DFT results

Q: What does r2SCAN ΔSCF on r2SCAN+rVV10 geometries give for a surface Ti atom (bonded to 6 O; 2.3 Å below the surface's top heavy atom) of chlorinated rutile TiO2(110), with 2.6 terminal Cl and 2.6 bridging Cl per nm² (remark: its lab check passed, but had no case like this; its calibration, in a metal, may not carry over; less sure for a transition metal in a compound)?
A: The Ti 2p3/2 binding energy (referenced to the vacuum level, calibrated to one measured line) is 463.89 eV.

Task: estimate the PBEsol ΔSCF on r2SCAN+rVV10 geometries result for a surface Ti atom (bonded to 5 N, and to N of the adsorbate; level with the adsorbate-free surface's top heavy atom; one of 2 alike) beside intact adsorbed benzotriazole on bare (100) face of TiN (0.86 nm⁻² coverage) (remark: its lab check passed, but had no case like this; its calibration, in a metal, may not carry over).
Answer: E_B(Ti 2p3/2) (E_F = 0, calibrated to one experimental line) 454.84 eV

Task: estimate the r2SCAN ΔSCF on r2SCAN+rVV10 geometries result for a surface Ti atom (bonded to H and 8 Si, and to Ge of the adsorbate; level with the adsorbate-free surface's top heavy atom) beside reacted GeH4 (split into GeH3 (on Si and Ti) and H (on Si and Ti)) on clean C54-TiSi2(001) slab (0.64 nm⁻² coverage) (remark: its lab check passed, but had no case like this; the thin slab distorts; the surface is metastable, as it has a lower form; its calibration, in a metal, may not carry over; other products may be lower).
Answer: E_B(Ti 2p3/2) (E_F = 0, calibrated to one experimental line) 453.72 eV

Q: What does r2SCAN ΔSCF on r2SCAN+rVV10 geometries give for a surface Ti atom (bonded to 12 Ti; 2.2 Å below the surface's top heavy atom; one of 16 alike) of bare Ti(0001) (remark: its lab check passed, but had no case like this)?
A: The E_B(Ti 2p3/2) (E_F = 0, calibrated to one experimental line) is 453.67 eV, the ΔE_B(Ti 2p3/2) relative to the substrate line is -0.05 eV, the initial-state term of ΔE_B(Ti 2p3/2) relative to the substrate line is -0.04 eV and the Ti 2p3/2 core-level shift from the substrate line (final-state part only) is -0.01 eV.

Task: estimate the PBEsol ΔSCF on r2SCAN geometries result for the mean line of the regular Ti atoms inside the electrode in a stack of TiN(001)/monoclinic HfO2(010)/TiN(001) capacitor with excess oxygen (3.7 atoms/nm²) (remark: one small model of the interface).
Answer: E_B(Ti 2p3/2) relative to E_F, calibrated to one measured peak 455.43 eV

Q: What does PBEsol ΔSCF on r2SCAN+rVV10 geometries give for a Ti atom (bonded to 4 N, and to O of the surface) of intact adsorbed Ti(NMe2)4 on bare a-InGaZnO4 surface (0.86 nm⁻² coverage) (remark: its lab check passed, but had no case like this; one small patch, and a learned potential made the glass; its calibration, in a metal, may not carry over; at best metastable, as a reacted form is lower; less sure for a transition metal in a compound)?
A: The BE(Ti 2p3/2) relative to E_vac of the surface prior to adsorption (single-line experimental calibration) is 461.73 eV.